DFT-r2SCAN gives the (110) face of phoenicochroite (basic lead chromate) (no spin) a surface energy γ of 0.3 J m-2.

DFT-r2SCAN gives the (011) surface of Ba4BiS2 in Cmcm a surface energy γ of 0.4 J m-2.

DFT-r2SCAN predicts that the (1-20) face of BaGa2GeSe6 (BGGSe) in P1, No. 1 has a surface energy γ of 0.4 J m-2.

DFT-r2SCAN gives the (01-15) face of Ge3Te4 in R-3m, No. 166 a surface energy γ of 0.2 J m-2.

DFT-r2SCAN predicts that the (011) face of Ti4Ir3 in P-1, No. 2 has a surface energy γ of 2.0 J m-2.

r2SCAN+rVV10 gives the (010) surface of Ca3Sn2O7 in Cmc21 a surface energy γ of 1.4 J m-2.

r2SCAN+rVV10 gives the (213) surface of TlAsO4 in I41/a a surface energy γ of 0.9 J m-2.

r2SCAN+rVV10 gives the (10-14) surface of Pd3Ge4 in R-3m a surface energy γ of 1.1 J m-2.

DFT-r2SCAN gives the (100) face of MoOF3 (molybdenum oxytrifluoride) in P21/c, No. 14 a surface energy γ of 0.1 J m-2.

DFT-r2SCAN gives the (112) face of Mn2AgZn9 in P4/mmm, No. 123 a surface energy γ of 1.1 J m-2.

DFT-r2SCAN predicts that the (101) face of CuBe2GaTe4 in I-42m, No. 121 has a surface energy γ of 0.5 J m-2.

r2SCAN+rVV10 predicts that the (100) surface of RhPt3Sb8 in P2/m has a surface energy γ of 1.2 J m-2.

DFT-r2SCAN predicts that the (10-17) face of ZnSn(BO3)2 in R-3, No. 148 has a surface energy γ of 1.0 J m-2.

DFT-r2SCAN predicts that the (11-26) surface of Sc3Mo4 in R-3m has a surface energy γ of 1.7 J m-2.

DFT-r2SCAN predicts that the (100) face of Mn8Rh in I4/mmm, No. 139 has a surface energy γ of 1.8 J m-2.

DFT (LDA) predicts that the (312) surface of Ti6IrGa in Pm-3 has a surface energy γ of 2.4 J m-2.